Computed values

We ran DD-PBE0 on HSE06 geometries on interstitial hydrogen adjacent to a magnesium-on-silicon substitution in alpha-quartz SiO2 (P3221) (charge 0, spin 1/2, about C1 symmetry, nucleus: O with 1 Si at 1.61 Å and 1 Mg at 1.89 Å, with the most spin) and found that its isotropic ¹⁷O hyperfine coupling a is -43.1 MHz, its axial ¹⁷O hyperfine coupling b (A∥ = a + 2b) is -82.5 MHz, its quadrupole coupling eQVzz/h of ¹⁷O is -8.55 MHz and its net spin on the atom (in its Voronoi cell) is 0.518 electrons.